Computed values

## 4H-SiC (space group P63mc), Al on C's site, on the hexagonal site of C, net spin 1 μB at charge 0 and 0 μB at charge -1, in a metastable form at charge -1
DFT-r2SCAN results
remark: the same atoms are lower as another defect; such energies were too low in their lab check
vertical emission energy for recombination of a conduction band electron with the defect in charge state 0: 0.75 eV
E_opt (vertical), electron photoionization to the conduction band from charge -1: 1.41 eV
vertical emission energy for recombination of a valence band hole with the defect in charge state -1: 1.20 eV
vertical optical ionization energy, hole to the valence band, initial charge state 0: 1.86 eV

## HfZrO4 (space group Pc), Sc on Hf's site, net spin 2 μB at charge +1 and 1 μB at charge 0
DFT-HSE06 results
remark: the same atoms are lower as another defect; such energies were too low in their lab check
vertical emission energy for recombination of a conduction band electron with the defect in charge state +1: 3.84 eV

## beta-Ga2O3 (space group C2/m), H(i)-Li(Ga) associate, Ga site type: 4 × O at mean 1.84 Å, spin polarization 2 μB at q = +1 and 1 μB at q = 0
HISS results
remark: the host also self-traps holes; such values missed their lab check
vertical emission energy for recombination of a valence band hole with the defect in charge state 0: 0.28 eV
vertical optical ionization energy, hole to the valence band, initial charge state +1: 3.16 eV

## monoclinic ZrO2, As(O) center, O site type: 3 × Zr at mean 2.09 Å, spin polarization 1 μB at q = +2 and 0 μB at q = +1
DFT-r2SCAN results
remark: it has rearranged away from the named sites; one charge is never the lowest (negative U); the host also self-traps holes; such energies were too low in their lab check
vertical emission energy for recombination of a valence band hole with the defect in charge state +1: 1.09 eV
vertical optical ionization energy, hole to the valence band, initial charge state +2: 2.88 eV

## baddeleyite-type HfO2, H(i)-S(O) associate, O site type: 3 × Hf at mean 2.08 Å, spin polarization 1 μB at q = 0 and 0 μB at q = -1
HISS results
remark: one charge is never the lowest (negative U); the host also self-traps holes; such values missed their lab check
vertical emission energy for recombination of a valence band hole with the defect in charge state -1: 1.68 eV
vertical optical ionization energy, hole to the valence band, initial charge state 0: 5.44 eV

## beta-Si3N4 (space group P63/m), C on Si's site, net spin 1 μB at charge +1 and 0 μB at charge 0
HISS results
remark: such values missed their lab check
vertical emission energy for recombination of a conduction band electron with the defect in charge state +1: 3.86 eV
vertical optical ionization energy, hole to the valence band, initial charge state +1: 2.76 eV

## wurtzite GaN, Li(Ga)-Al(Ga) associate, μ_tot(q = 0) = 2 μB, μ_tot(q = -1) = 1 μB
HISS results
remark: such values missed their lab check
vertical emission energy for recombination of a conduction band electron with the defect in charge state 0: 2.19 eV
E_opt (vertical), electron photoionization to the conduction band from charge -1: 3.82 eV
vertical emission energy for recombination of a valence band hole with the defect in charge state -1: 0.24 eV
vertical optical ionization energy, hole to the valence band, initial charge state 0: 1.87 eV

## diamond cubic Si (space group Fd-3m), As on Si's site next to As on Si's site, net spin 1 μB at charge +1 and 0 μB at charge 0
DFT-r2SCAN results
remark: it has rearranged away from the named sites; the pair isn't bound at some charges; such energies were too low in their lab check
vertical emission energy for recombination of a conduction band electron with the defect in charge state +1: 0.11 eV
vertical optical ionization energy, hole to the valence band, initial charge state +1: 0.67 eV